DFT results

Task: estimate the r2SCAN result for the (100) surface of Cd2SnGeP4 in I-4 (11.6 Å film).
Answer: surface energy per unit area 0.8 J m-2

Task: estimate the MS-PBEl result for the (001) surface plane of CrW2 in Cmcm (thickness t = 6.5 Å) (remark: doubtful: it includes the strain energy of another functional's geometry).
Answer: surface energy per unit area 3.5 J m-2

Q: What does PBEsol give for the (11-20) surface plane of GaCdSbSe in R3m (thickness t = 6.5 Å)?
A: The surface energy per unit area is 0.4 J m-2.

Task: estimate the r2SCAN+D3(BJ) result for the (100) surface plane of MgCa2AsSb in Cmc21 (thickness t = 4.4 Å).
Answer: surface energy per unit area 0.9 J m-2

Task: estimate the r2SCAN result for the (010) surface plane of PdPtMg3 in Cmcm (thickness t = 15.9 Å).
Answer: surface energy per unit area 0.6 J m-2

Q: What does r2SCAN+SOC give for the (10-10) surface of In2Ga4As3Sb3 in P31m (6.4 Å film) (remark: doubtful: it includes the strain energy of another functional's geometry)?
A: The surface energy per unit area is 0.5 J m-2.

Task: estimate the rVV10 result for the (11-20) surface plane of Al3AgTi2 in P3m1 (thickness t = 8.7 Å) (remark: doubtful: it includes the strain energy of another functional's geometry).
Answer: surface energy per unit area 1.4 J m-2

Task: estimate the r2SCAN result for the (100) surface plane of CrV7 in I4/mmm (thickness t = 6.2 Å).
Answer: surface energy per unit area 2.8 J m-2